Simulation summary

Crystal & Space group & System & Functional & Result \\
\hline
C₆Ca₂MgN₆O₆ & R3̄ & - & r²SCAN & theoretical direct band gap 4.764 eV \\
Cd₂PbSe₄Zn & Pm & (001) in-plane biaxial strain of -1.2% & HSE06 & lattice constant a 7.351 Å; lattice constant b 4.213 Å; lattice constant c 7.430 Å; volumetric mass density 5.915 g/cm³; mean nearest-neighbor separation 2.588 Å; minimum first-shell coordination distance d_min of Zn 2.454 Å \\